DFT results

We ran PBE0-D3(BJ) on the gas-phase reaction Al(allyl)Cl2 → AlCl2 + allyl and found that its smallest Al-C interatomic distance to the leaving ligand in the reactant is 1.943 angstrom, its longest Al-C bond length to the leaving ligand in the reactant is 2.737 angstrom, its total Wiberg-Mayer bond order to the leaving ligand is 0.98, its sum of Bader atomic charges over the leaving ligand in the reactant is -0.72 e and its vertical bond dissociation energy, electronic energy only is 323 kJ/mol.